Simulation summary

Q: What does DFT-PBEsol give for AgCu15Al4 (#123)?
A: The bulk modulus is 152 GPa.